DFT results

KB₂₁H₁₈ (C2, no. 5)
functional: r2SCAN
highest longitudinal piezoelectric constant e: 0.06 C/m²
largest effective e31 of a substrate-clamped film: 0.05 C/m²
energy-harvesting figure of merit FOM_max: 0.07 GPa

FeIn(AsO₄)₂ (I4̄m2, no. 119)
functional: r²SCAN+U and HSE06
highest longitudinal piezoelectric constant e: 0.27 C/m²
longitudinal piezoelectric d constant maximised over direction: 2.3 pC/N
max. shear d coefficient: 7.5 pC/N
abs(dh): 0.0 pC/N
largest longitudinal piezoelectric voltage constant: 15.1 mV m/N
highest electromechanical coupling constant K² (thickness mode): 0.2 %

K₂ReH₉ (P6̄2m, no. 189)
functional: r2SCAN
highest longitudinal piezoelectric constant e: 0.15 C/m²
longitudinal piezoelectric d constant maximised over direction: 8.4 pC/N
max. shear d coefficient: 16.7 pC/N
abs(dh): 0.0 pC/N
largest longitudinal piezoelectric voltage constant: 135 mV m/N
highest electromechanical coupling constant K² (thickness mode): 1.1 %

CuInSnSe₄ (I4̄, no. 82)
functional: r²SCAN+rVV10 and r²SCAN
highest longitudinal piezoelectric constant e: 0.25 C/m²
longitudinal piezoelectric d constant maximised over direction: 5.4 pC/N
max. shear d coefficient: 13.2 pC/N
abs(dh): 0.0 pC/N
largest longitudinal piezoelectric voltage constant: 49.8 mV m/N
highest electromechanical coupling constant K² (thickness mode): 0.9 %

Zn₂TeSe (P4̄m2, no. 115)
functional: r²SCAN+rVV10 and r²SCAN
highest longitudinal piezoelectric constant e: 0.03 C/m²
longitudinal piezoelectric d constant maximised over direction: 0.4 pC/N
max. shear d coefficient: 0.8 pC/N
abs(dh): 0.0 pC/N
largest longitudinal piezoelectric voltage constant: 4.1 mV m/N
highest electromechanical coupling constant K² (thickness mode): 0.0 %

Ca₂YSbO₆ (Pc, no. 7)
functional: r2SCAN
highest longitudinal piezoelectric constant e: 0.60 C/m²
longitudinal piezoelectric d constant maximised over direction: 9.1 pC/N
max. shear d coefficient: 15.5 pC/N
abs(dh): 4.0 pC/N
largest longitudinal piezoelectric voltage constant: 28.0 mV m/N
highest electromechanical coupling constant K² (thickness mode): 0.9 %

CuMn₂InSe₄ (I4̄2m, no. 121)
functional: r²SCAN+rVV10 and HSE06
highest longitudinal piezoelectric constant e: 0.14 C/m²
longitudinal piezoelectric d constant maximised over direction: 2.7 pC/N
max. shear d coefficient: 5.7 pC/N
abs(dh): 0.0 pC/N
largest longitudinal piezoelectric voltage constant: 33.7 mV m/N
highest electromechanical coupling constant K² (thickness mode): 0.2 %

BaAu₂GeSe₂S₂ (C2, no. 5)
functional: r²SCAN+rVV10 and r²SCAN
highest longitudinal piezoelectric constant e: 0.18 C/m²
longitudinal piezoelectric d constant maximised over direction: 11.5 pC/N
max. shear d coefficient: 16.2 pC/N
abs(dh): 3.4 pC/N
largest longitudinal piezoelectric voltage constant: 91.7 mV m/N
highest electromechanical coupling constant K² (thickness mode): 0.7 %

AgMg₂GaS₄ (I4̄2m, no. 121)
functional: r2SCAN
highest longitudinal piezoelectric constant e: 0.29 C/m²
longitudinal piezoelectric d constant maximised over direction: 4.8 pC/N
max. shear d coefficient: 8.9 pC/N
abs(dh): 0.0 pC/N
largest longitudinal piezoelectric voltage constant: 71.2 mV m/N
highest electromechanical coupling constant K² (thickness mode): 1.2 %

Er₃CuSiS₇ (P6₃, no. 173)
functional: r2SCAN
highest longitudinal piezoelectric constant e: 1.77 C/m²
longitudinal piezoelectric d constant maximised over direction: 46.4 pC/N
max. shear d coefficient: 50.2 pC/N
abs(dh): 12.9 pC/N
largest longitudinal piezoelectric voltage constant: 194 mV m/N
highest electromechanical coupling constant K² (thickness mode): 21.3 %

ZnBe3Te4 (P-43m)
functional: r2SCAN
highest longitudinal piezoelectric constant e: 0.22 C/m²
longitudinal piezoelectric d constant maximised over direction: 2.4 pC/N
max. shear d coefficient: 4.2 pC/N
abs(dh): 0.0 pC/N
largest longitudinal piezoelectric voltage constant: 30.7 mV m/N
highest electromechanical coupling constant K² (thickness mode): 0.5 %

BaZnSnF₆ (P3, no. 143)
functional: r2SCAN
highest longitudinal piezoelectric constant e: 1.35 C/m²
longitudinal piezoelectric d constant maximised over direction: 30.9 pC/N
max. shear d coefficient: 61.5 pC/N
abs(dh): 12.2 pC/N
largest longitudinal piezoelectric voltage constant: 161 mV m/N
highest electromechanical coupling constant K² (thickness mode): 11.1 %